DFT results

bare W(110) versus amorphous Si3N4 with 4.3 NH2 and 4.3 NH per nm², initial uptake of (tert-butylimido)tris(dimethylamido)tantalum after the inhibitor aniline (100 Pa; a layer with a one-molecule gap in each cell wherever it stays), precursor at 10 Pa / transition-state theory on r²SCAN+rVV10 (no better than guessing on published processes) (remark: this method missed its lab check on sticking probabilities; first steps on ideal surfaces, not a film's selectivity; one patch of a glass that a learned potential made; the slab has a lower form; this approach missed its lab check on selectivity; uptake on W(110) may be too high) / decadic logarithm of the uptake rate ratio r(W(110))/r(Si3N4) at 150 °C: 1.1 / decadic logarithm of the uptake rate ratio r(W(110))/r(Si3N4) at 250 °C: 2.5